DFT results

[rev-vdW-DF2//r2SCAN+rVV10] m-HfO₂(1̄11) with surface hydroxyls present as bridging OH (2.3 nm⁻²) and terminal OH (2.3 nm⁻²), MoO2Cl2 adsorbed on a full inhibitor layer of aniline (bound by aniline + OH* → C6H6N* + H2O; 4.6 per nm²), less one molecule per cell,, 1.31 nm² cell (remark: not checked against measurements): ΔE_ads for the molecularly adsorbed state (negative = stable) = -1.01 eV
[r2SCAN+rVV10] pristine (100) surface of TiN, MoCl5 adsorbed on a full inhibitor layer of diethyl disulfide (bound by Et2S2 → 2 C2H5S*; 2.8 per nm²), less one molecule per cell,, 1.78 nm² cell (remark: not checked against measurements; the adsorbed precursor is ionized, so this holds only at about one per cell): ΔE_ads for the molecularly adsorbed state (negative = stable) = -1.99 eV